Task: estimate the DFT-PBEsol result for monoclinic Nb2W5 (C2/m).
Answer: volume 16.1 Å³ per atom

Q: What does DFT-r2SCAN give for tetragonal VZr2NbO8 (I-4)?
A: The volume is 10.9 Å³ per atom.

Task: estimate the DFT (LDA) result for a nitrogen dopant on an oxygen site (site 2 of 2) in trigonal ScCu2InO4 (P-3m1) (25% N).
Answer: lattice constant a 3.219 Å, lattice constant c 11.41 Å, mean distance from the doped site to its nearest neighbour 1.747 Å and change in volume per atom 0.445 %

Q: What does PBEsol+D3 give for a freestanding sheet of trigonal HgSnSe3 (P3m1) (3 layers) (remark: doubtful)?
A: The work function is 5.93 eV.

Task: estimate the DFT-r2SCAN result for the (11-20) facet of rhombohedral Sn2GeSi (R3m) (8.5 Å film, hydrogen-capped).
Answer: ionization potential 4.65 eV

Task: estimate the DFT-PBE result for the (010) surface of MgLa2TiO6 (P21/c) (11.1 Å film).
Answer: ionization potential 5.75 eV

Q: What does DFT-HSE06 give for a thin film exposing the (110) face of HfVO4 (about 7 Å thick ({100} on the underlying tetragonal axes))?
A: The largest spin moment on one atom is 0.980 μB.

Q: What does DFT-r2SCAN give for Ti2Mo2CN (I-4m2)?
A: The volume is 12.6 Å³ per atom.